At the r2SCAN+rVV10 level, a cobalt interstitial defect in rhombohedral InSe (remark: a lower state may be missing) shows a unpaired electrons (charge +2) of 3, a unpaired electrons (charge +1) of 2, a unpaired electrons (charge 0) of 1, a local moment on the Co atom (charge +2, in its PAW sphere) of 2.25 μB, a local moment on the Co atom (charge +1, in its PAW sphere) of 1.85 μB and a local moment on the Co atom (charge 0, in its PAW sphere) of 1.17 μB. At the r2SCAN+rVV10 level, Sr on Zn's site in MgZnSe2 [P-4m2] (an ordered alloy) shows a unpaired electrons (charge +1) of 1 and a unpaired electrons (charge 0) of 0.0. According to r²SCAN, ruthenium replacing aluminum in ordered In0.25Al0.75As [P-43m] (ordered phase of the alloy) (remark: the spin is unsure) has a unpaired electrons (charge +1) of 0.0, a unpaired electrons (charge 0) of 1, a unpaired electrons (charge -2) of 3, a local moment on the Ru atom (charge 0, in its PAW sphere) of 0.66 μB and a local moment on the Ru atom (charge -2, in its PAW sphere) of 1.83 μB. According to r2SCAN+rVV10, a tantalum interstitial defect in Bi3 Sb1 Te6 [R-3m] (ordered phase of the alloy) (remark: the spin is unsure; a lower state may be missing) has a unpaired electrons (charge +5) of 0.0, a unpaired electrons (charge +1) of 2 and a local moment on the Ta atom (charge +1, in its PAW sphere) of 0.92 μB.